{"compound": "ZrMoS4", "space_group": "#187", "system": "point defect S_Mo⁰, pure-element reservoirs, 24-atom supercell", "method": "PBE+D3(BJ)", "defect formation enthalpy ΔHf [eV]": 4.72}
{"compound": "alpha-cristobalite silica(001) surface", "system": "d_slab = 5.2 Å", "method": "HSE06@PBE", "ionisation energy [eV]": 9.31, "expt.": "SiO2 (amorphous): ionisation energy = 9.4 eV"}
{"compound": "ZrPtSe4", "space_group": "P-3m1", "system": "In substituting for Pt, 1 in 4", "method": "LDA", "density of electronic states g(E) within roughly 0.4 eV on either side of the Fermi level [states/eV per atom]": 0.320}
{"compound": "α-zirconium monosilicide", "space_group": "#62", "system": "point defect V_Si⁰, supercell of 32 atoms, under silicon-rich conditions", "method": "PBEsol", "defect formation enthalpy ΔHf [eV]": 3.16}
{"compound": "MnAl2O4 spinel", "space_group": "Fd-3m", "method": "PBE", "largest atomic spin magnetic moment [μB]": 4.751, "expt.": "ordered moment = 3.7 μB (spinel, for Mn, neutron diffraction)"}
{"compound": "SnO2", "space_group": "P3221", "method": "LDA", "heat of formation [eV/atom]": -1.60, "expt.": "SnO2 (P42/mnm): formation enthalpy = -577.6 kJ/mol (298 K)"}
{"compound": "CsCl-type CoTi(110) surface", "system": "d_slab = 6.3 Å", "method": "PBE", "work function Φ [eV]": 4.16}
{"compound": "CsCl-type MgSc(110) surface", "system": "d_slab = 12.6 Å", "method": "r²SCAN", "surface energy per unit area [J m-2]": 1.17}
{"compound": "ordered Zr0.25Ti0.75Si2", "space_group": "#38", "system": "point defect Al_Si (next to 2 Si, 4 Ti and 2 Zr), on 1 of 24 sublattice sites", "method": "PET-OMat-S (machine-learned potential)", "substitution energy E_sub [eV]": 0.34}
{"compound": "ordered MgSn0.5Ge0.5O3", "space_group": "#146", "system": "point defect V_Ge⁰, periodic cell with 40 atoms", "method": "PBEsol", "theoretical largest spacing between adjacent energy levels near the Fermi level [eV]": 2.046, "theoretical energy gap between occupied and unoccupied states [eV]": 0.000}
{"compound": "titanium dioxide (TiO2)", "space_group": "#152", "system": "(10-11) facet, d_slab = 3.9 Å", "method": "MACE-MPA-0 (machine-learned potential)", "surface energy per unit area [J m-2]": 0.49, "expt.": "TiO2 (rutile, P42/mnm): mean surface energy = 2.2 J/m² (anhydrous surface)"}
{"compound": "Ti4Co7Ge6", "space_group": "#229", "system": "point defect Ge_Co⁰ (6-fold site), periodic cell with 34 atoms", "method": "optB86b-vdW", "remark": "doubtful", "density of electronic states g(E) within roughly 0.4 eV on either side of the Fermi level [states/eV per atom]": 0.847}